{"compound": "wurtzite GaN", "system": "Cd_Ga–Cd_Ga, charge -1, spin 1/2, about Cs symmetry, nucleus: N with 3 Ga at 1.90 to 1.92 Å and 1 Cd at 2.17 Å, 3.32 Å from the atom with the most spin", "method": "PBEsol on HSE06 geometries", "remark": "the sign means little, as η is near 1", "¹⁴N quadrupole coupling constant e²qQ/h [MHz]": 0.26}
{"compound": "wurtzite AlN", "system": "Ti_Al–Hᵢ, charge +1, spin 1/2, about Cs symmetry, nucleus: N with 3 Al at 1.88 to 1.89 Å and 1 Ti at 2.07 Å, 2.07 Å from the atom with the most spin", "method": "r2SCAN on HSE06 geometries", "remark": "this charge is never the stable one", "¹⁴N quadrupole coupling constant e²qQ/h [MHz]": 0.24, "net spin within the atom's Voronoi cell [electrons]": 0.032}